First-principles data

Crystal & Symmetry & Method & Result \\
\hline
rhombohedral BaPtCu2 & #160 & DFT (r2SCAN) & mean Bader charge on barium atoms 1.26 e; mean Bader charge on platinum atoms -1.11 e; mean Bader charge on copper atoms -0.08 e \\
tetragonal Mg2CuAg & #123 & DFT (r2SCAN) & mean Bader charge on magnesium atoms 1.55 e; mean Bader charge on copper atoms -1.66 e; mean Bader charge on silver atoms -1.44 e \\
monoclinic Ta3MoS8 & #8 & r2SCAN+rVV10 & mean Bader charge on tantalum atoms 1.87 e; mean Bader charge on molybdenum atoms 1.31 e; mean Bader charge on sulfur atoms -0.86 e \\
ErMnSn2 & Pbam & DFT (r2SCAN) & mean Bader charge on erbium atoms 1.47 e; mean Bader charge on manganese atoms 0.36 e; mean Bader charge on tin atoms -0.91 e \\